Computed values

| crystal | system | method | remark | solute-to-nearest-Ta distance for the H solute [Å] | q_Bader of the H solute [e] | hydrogen solute atomic volume from Voronoi analysis [Å^3] |
|---|---|---|---|---|---|---|
| H at the Ir(111)/bcc Ta(110) coincidence interface | most stable site, one solute atom per 0.77 nm², matched at 6:5 surface cells, rotated by 19.5°, Ta strained by 0.8% and -1.3% | r2SCAN | an idealized interface, with no sites tried inside the Ta | 1.92 | -0.72 | 10.4 |